Within transition-state theory on r²SCAN+rVV10 with RPBE's prefactor, a single zirconium adatom at an A-type step, with its square microfacet, on Co(0001) (remark: this method missed its lab check on barriers) is found to have a hop-over (roll-over) step-descent rate per path at 25 °C of 5.5e-12 s⁻¹, a hop-over (roll-over) step-descent rate per path at 100 °C of 2.8e-07 s⁻¹, a hop-over (roll-over) step-descent rate per path at 250 °C of 0.063 s⁻¹ and a hop-over (roll-over) step-descent rate per path at 400 °C of 58 s⁻¹. Within transition-state theory on r²SCAN+rVV10, a lone Co adatom on stepped Mg(0001) at the B step (triangular microfacet) (remark: this method missed its lab check on barriers; the search for paths was incomplete; the adatom is metastable, as it's lower once it enters or rearranges the surface; a saddle lies slightly off the traced path) is found to have a hop-over (roll-over) step-descent rate per path at 25 °C of 400000 s⁻¹, a hop-over (roll-over) step-descent rate per path at 100 °C of 9.4e+06 s⁻¹, a hop-over (roll-over) step-descent rate per path at 250 °C of 3.4e+08 s⁻¹ and a hop-over (roll-over) step-descent rate per path at 400 °C of 2.5e+09 s⁻¹.